Simulation summary

(0001) surface of β-Si3N4 with 6.0 F/nm² and 6.0 NH/nm², surface F atom (bonded to Si, and to Al of the adsorbate; 0.1 Å above the adsorbate-free surface's top heavy atom) beside reacted AlEt3 (split into C4H10AlF (with F from the slab, on F) and C2H5 (on Si)), coverage 0.67 per nm² / r2SCAN+rVV10 (remark: other products may be lower) / bond distance R(F–Si): 1.66 Å / d(F–Al_ads): 2.05 Å